Calculated properties

Zn₂SiTe₄ (I-4) was studied in r²SCAN, where its clamped-ion permittivity ε∞ computed with the r2SCAN functional equals 8.72.
Within r²SCAN, HfTiZnN (P6₃mc) is found to have a ρ of 8.86 g/cm^3, a signed distance to the hull of all other phases (positive above) of 123 meV/atom, an atomization energy per atom of 5.38 eV per atom and a total DOS at the Fermi energy of 0.42 per eV per atom.
Within r²SCAN, ScCu₂ (Imma) is found to have an E_form of -0.22 eV per atom.
Y₂SiTe (R-3m) (temperature: 300, mass of: Si, mass: 69.7) was studied in Boltzmann equation in r2SCAN, with Si's mass set to 69.7 (remark: without scattering by electrons; metallic, and in good metals electrons carry most of the heat; the lattice part leaves out scattering by electrons, so may be too high), where its directionally averaged κL at 300 K from the r2SCAN phonon BTE with one element's mass altered equals 12.98 W/m-K, its largest eigenvalue of κ_lat (r2SCAN, phonon BTE, T = 300 K, one element's mass altered) equals 13.19 W/m-K, its lattice thermal conductivity along the least conductive direction at 300 K (BTE, r2SCAN, one element's atomic mass modified) equals 12.87 W/m-K, its ratio of κph along the most conductive direction to that along the least conductive at 300 K with one element assigned a different mass (Boltzmann transport, r²SCAN meta-GGA) equals 1.02, its mean phonon thermal conductivity of the isotopically pure crystal at 300 K from the Boltzmann transport equation in r2SCAN, with the mass of one element altered equals 13.60 W/m-K and its lattice thermal conductivity along the a axis at 300 K from the Boltzmann transport equation in r2SCAN with the atomic mass of one element changed equals 12.87 W/m-K.
Within r²SCAN, Cu₂SiTe₂Se (Cmc2₁) is found to have a net magnetic moment μ of 0.00 μB/atom.
Within strained cells' stresses (r2SCAN+rVV10), Al4SiC4 (P63mc) is found to have a longitudinal elastic stiffness given to AMSET of 362 GPa.
CuBeGaSe₃ (Cm) was studied in r²SCAN, where its E_form equals -0.67 eV per atom.
SrV₃O₈ (C2/m) was studied in r2SCAN+U, where its shear modulus μ equals 36 GPa and its elastic modulus (E) equals 90 GPa.
Er₂TeO₆ (P4₂/mnm) was studied in r²SCAN, where its shear modulus μ equals 81 GPa and its elastic modulus (E) equals 211 GPa.
Within r²SCAN, the (110) surface of Cu4AgSn (F-43m) is found to have a work function Φ of 4.31 eV.
LaOSe (Cmce) was studied in HSE06+D3 (remark: without LO-TO splitting), where its highest phonon wavenumber at q = 0 (without LO–TO splitting) equals 504 1/cm.
Cu₂ZnSiTeSe₃ (Cm) was studied in r2SCAN+rVV10, where its lattice thermal conductivity along the a axis at 300 K from the Boltzmann transport equation with r2SCAN equals 6.15 W/m-K, its κph(300 K) parallel to b from the Peierls–Boltzmann equation at the r²SCAN level equals 5.42 W/m-K, its c-axis κ_lat at 300 K from first-principles Boltzmann transport (r²SCAN) equals 5.77 W/m-K, its thermal-conductivity-weighted median phonon mean free path at 300 K from r2SCAN BTE calculations equals 137.3 nm, its isotopically pure average lattice thermal conductivity at 300 K (r2SCAN, BTE) equals 5.77 W/m-K and its τ_4ph⁻¹/τ_tot⁻¹ for heat-carrying modes (r2SCAN-BTE, T = 300 K) equals 12.8 %.